r2SCAN run on CoNi5Pd [I4mm, #107], neutral palladium on the cobalt site, periodic cell with 35 atoms finished: density of electronic states g(E) within roughly 0.4 eV on either side of the Fermi level = 1.098 states/eV per atom, degree of spin polarisation around E_F = -72.23 %, total magnetization of the cell = 27.99 μB, largest local spin magnetic moment μ_spin = 2.008 μB